First-principles data

Fe₂Ni₉Pb (P4/mmm) by HISS => theoretical Eg 0.00 eV